Computed values

With DFT-HSE06, we obtain for a-Ga13As45Te42 (at.%) (remark: a learned potential made the glass) a computed gap without tail states of 1.49 eV. With DFT-HSE06, we obtain for a-Ge14Si19As27Te32.8Se7.2 (at.%) (remark: a learned potential made the glass) a computed gap without tail states of 1.56 eV. Calculations on a-Si20Te20Se60 (at.%) with DFT-HSE06 (remark: a learned potential made the glass) yield a computed gap without tail states of 2.20 eV. Calculations on a-As38Te34.1Se27.9 (at.%) with DFT-HSE06 (remark: a learned potential made the glass) yield a computed gap without tail states of 1.63 eV.